Computed values

CaMg3BiSb2Te (R-3m) by optB86b-vdW -> E_form -0.66 eV/atom
tantalum iridium silicide (TaIrSi) (Pnma) by r²SCAN -> E_form -0.88 eV/atom
RuO2 (P42/mnm) by HSE -> E_form -1.09 eV/atom [measured: formation enthalpy = -305 kJ/mol (tetragonal, 298 K)]
(NO2)B2F7 (C2/c) by r2SCAN+rVV10 -> E_form -2.26 eV/atom
scandium sulfide (Sc2S3) (Fddd) by r2SCAN+rVV10 -> E_form -2.21 eV/atom [measured: formation enthalpy = -1171.5 kJ/mol (298 K)]
cobalt ruthenium phosphide (CoRuP2) (Pmn21) by r²SCAN -> E_form -0.56 eV/atom
Cu2BeGeSe4 (I-42m) by r²SCAN -> E_form -0.43 eV/atom
thulium zirconium telluride (TmZr2Te3) (P-62m) by r2SCAN+rVV10 -> E_form -1.16 eV/atom
Pd-Cu-Hg compound Pd5CuHg3 (P63/mcm) by r²SCAN -> E_form -0.13 eV/atom
tantalum vanadium boride (Ta2VB2) (P4/mbm) by r²SCAN -> E_form -0.82 eV/atom
ordered Hf0.5Ti2.5Sb (P-4m2) by r²SCAN -> E_form -0.40 eV/atom
Li-Zn-Ga compound LiZnGa (Pnma) by r²SCAN -> E_form -0.21 eV/atom
scandium tin sulfide (Sc4SnS8) (C2/m) by r²SCAN -> E_form -1.78 eV/atom
KCu2ScB2S6 (P63/m) by HSE -> E_form -0.94 eV/atom
copper tantalum niobium oxide (Cu2Ta3NbO11) (P21) by r2SCAN+U -> E_form -2.67 eV/atom
B2SeS (P213) by HSE -> E_form 0.46 eV/atom
ordered Sn0.5Ge0.25Si0.25 (P63mc) by r²SCAN -> E_form 0.09 eV/atom
bismuth tin telluride (BiSnTe) (P4/nmm) by r2SCAN+rVV10 -> E_form -0.12 eV/atom
magnesium titanium oxide (Mg2Ti3O8) (P-1) by PBE0 -> E_form -3.10 eV/atom
Cs2(NO3)Br (Imm2) by rev-vdW-DF2 -> E_form -1.31 eV/atom
Fe3Co (P4/mmm) by r²SCAN -> E_form -0.12 eV/atom
strontium zinc arsenide (SrZn2As2) (P-3m1) by r²SCAN -> E_form -0.81 eV/atom
calcium magnesium oxide (Ca4MgO5) (C2/m), spin-unpolarized by r2SCAN+U -> E_form -3.18 eV/atom
copper mercury oxide (CuHgO2) (P21/c) by r2SCAN+U -> E_form -0.60 eV/atom